DFT results

r²SCAN+rVV10 gives a 6-atom Sn cluster on the bare, p(2×2)-reconstructed Si(100) surface with buckled dimers (minimum-energy configuration found, non-reacted with the surface) (remark: this method missed its lab check; may include a change of the surface itself; a larger cell may hold a lower, longer shape; the flat form isn't level) an energy gain per atom on clustering of isolated adatoms (positive if clustering is favorable) of 0.28 eV and a ΔE for detaching one adatom to infinite separation on the surface of -0.13 eV.